DFT results

missing oxygen atom in an amorphous InGaZnO₄ network quenched at 270 K/ps, number of atoms: 168, sample index: 1 by r²SCAN (remark: a learned potential made the glass; not checked against measurements) => mean energy over all O sites, relative to the most stable form found (charge +2, each only locally relaxed) 1.55 eV, standard deviation of the energy over all O sites (charge +2, each only locally relaxed) 0.65 eV